First-principles data

* (0 0 1) V6O11 surface in P-1, outermost layer O, subsurface O and 2 V: r2SCAN meta-GGA mean in-plane tensile surface stress -0.1 N/m